Computed values

vanadium gallium carbide (V$_8$GaC$_4$) [P-1], neutral vacant vanadium site ($\mathrm{Va_{V}}$) (site 2 of 4), vs. pure elements, 26 atoms/cell; PET-MAD-S 1.6 (machine-learned potential); defect formation energy: 3.49 eV